α-AlF3(11-20), reaction AlBr2* + F* + HBr(g) → AlBr3* + HF(g) at a top Al atom (originally bonded to 5 F), 1.39 nm² cell
functional: ωB97M-V//r²SCAN+rVV10
remark: not checked against measurements; a state may be metastable
ΔE$_{uptake}$ of the ligand: 0.58 eV

fluorinated ($\bar{1}$11) facet of m-HfO$_{2}$ carrying 18.3 F per square nanometre, reaction Hf* + F* + Hacnac(g) → Hf(acnac)* + HF(g) (acnac = 4-iminopent-2-en-2-olate) at a top Hf atom (originally bonded to 6 F; already out on the surface, 6.3 Å from its lattice site), in a rebuilt form of the surface, 1.31 nm² cell
functional: ωB97M-V//r²SCAN+rVV10
remark: not checked against measurements; the surface has many rebuilt forms, and lower ones may exist; the surface is metastable, as it has a lower form
ΔE$_{uptake}$ of the ligand: -0.95 eV

HfF4(-111), reaction Hf* + F* + Hacac(g) → Hf(acac)* + HF(g) at a top Hf atom (originally bonded to 6 F), 1.78 nm² cell
functional: rev-vdW-DF2//r²SCAN+rVV10
remark: not checked against measurements
ΔE$_{uptake}$ of the ligand: -0.67 eV

(001) SnF$_{4}$, reaction SnI2* + F* + HI(g) → SnI3* + HF(g) at a top Sn atom (originally bonded to 6 F), 1.65 nm² cell
functional: RPBE//r²SCAN+rVV10
remark: not checked against measurements; a state may be metastable
ΔE$_{uptake}$ of the ligand: -0.48 eV

GaN(0001) with 0.75 ML F (relative to top-layer Ga), reaction Ga(NMe2)* + F* + Ga(NMe2)3(g) → Ga(NMe2)2* + GaF(NMe2)2(g) at a top Ga atom (originally bonded to 3 N and 3 F), 1.40 nm² cell
functional: ωB97M-V//r²SCAN+rVV10
remark: not checked against measurements; a state may be metastable; the polar slab has an unscreened field
ΔE$_{uptake}$ of the ligand: -0.39 eV

(110) CuBr, reaction Cu* + Br* + HCl(g) → CuCl* + HBr(g) at a top Cu atom (originally bonded to 3 Br), 1.78 nm² cell
functional: rev-vdW-DF2//r²SCAN+rVV10
remark: not checked against measurements; the whole slab distorted, so it may not be the real surface
ΔE$_{uptake}$ of the ligand: 0.21 eV

chlorinated monoclinic HfO$_{2}$($\bar{1}$11) surface at a Cl coverage of 9.2 nm⁻², reaction Hf(CF3COO)2* + Cl* + CF3COOH(g) → Hf(CF3COO)3* + HCl(g) at a top Hf atom (originally bonded to 4 O and 3 Cl), 1.31 nm² cell
functional: ωB97M-V//r²SCAN+rVV10
remark: not checked against measurements; includes the strain of a crowded layer; may include a rearrangement of the surface
ΔE$_{uptake}$ of the ligand: -0.68 eV

pristine rutile GeO$_{2}$(110), reaction Ge(HCOO)* + HCOOH(g) → Ge(HCOO)2* + H* (on O) at a top Ge atom (originally bonded to 5 O), 1.43 nm² cell
functional: ωB97M-V//r²SCAN+rVV10
remark: not checked against measurements; a state may be metastable; sensitive to the slab's thickness
ΔE$_{uptake}$ of the ligand: -0.10 eV

HfF4(-111), reaction Hf(OCH3)* + F* + Si(CH3)3(OCH3)(g) → Hf(OCH3)2* + SiF(CH3)3(g) at a top Hf atom (originally bonded to 6 F), 1.78 nm² cell
functional: r²SCAN+rVV10
remark: not checked against measurements; a state may be metastable
ΔE$_{uptake}$ of the ligand: -0.32 eV

(10$\bar{1}$4) MnCl$_{2}$, reaction Mn* + CH3CN(g) → Mn(CH3CN)* at a top Mn atom (originally bonded to 5 Cl), 1.58 nm² cell
functional: r²SCAN+rVV10
remark: not checked against measurements
ΔE$_{uptake}$ of the ligand: -0.88 eV

(111) CdF$_{2}$, reaction Cd(CO)* + CO(g) → Cd(CO)2* at a top Cd atom (originally bonded to 7 F), 1.50 nm² cell
functional: ωB97M-V//r²SCAN+rVV10
remark: not checked against measurements; a state may be metastable
ΔE$_{uptake}$ of the ligand: 2.04 eV

(110) CuCl, reaction Cu* + Cl* + Hacac(g) → Cu(acac)* + HCl(g) at a top Cu atom (originally bonded to 3 Cl), 1.60 nm² cell
functional: rev-vdW-DF2//r²SCAN+rVV10
remark: not checked against measurements; the whole slab distorted, so it may not be the real surface
ΔE$_{uptake}$ of the ligand: 0.75 eV

clean In$_{2}$O$_{3}$(111), bixbyite (D5_3) structure, reaction In(Me2amd)* + H(Me2amd)(g) → In(Me2amd)2* + H* (on O) (Me2amd = N,N'-dimethylacetamidinate) at a top In atom (originally bonded to 5 O), 1.78 nm² cell
functional: rev-vdW-DF2//r²SCAN+rVV10
remark: not checked against measurements; a state may be metastable
ΔE$_{uptake}$ of the ligand: -0.08 eV

ZrF$_{4}$ in amorphous form, reaction ZrBr3* + F* + HBr(g) → ZrBr4* + HF(g) at a top Zr atom (originally bonded to 6 F), 1.39 nm² cell
functional: ωB97M-V//r²SCAN+rVV10
remark: not checked against measurements; a state may be metastable; one site of one small amorphous model
ΔE$_{uptake}$ of the ligand: 0.75 eV

clean anatase TiO$_{2}$(101), reaction Ti(CH3COO)* + CH3COOH(g) → Ti(CH3COO)2* + H* (on O) at a top Ti atom (originally bonded to 5 O), 1.55 nm² cell
functional: rev-vdW-DF2//r²SCAN+rVV10
remark: not checked against measurements; a state may be metastable
ΔE$_{uptake}$ of the ligand: -0.88 eV

surface-fluorinated α-Al$_{2}$O$_{3}$(0001), 10.2 F nm⁻², reaction Al* + F* + HBr(g) → AlBr* + HF(g) at a top Al atom (originally bonded to 3 F and 3 O), in a rebuilt form of the surface, 1.37 nm² cell
functional: r²SCAN+rVV10
remark: not checked against measurements; the surface has many rebuilt forms, and lower ones may exist
ΔE$_{uptake}$ of the ligand: -0.04 eV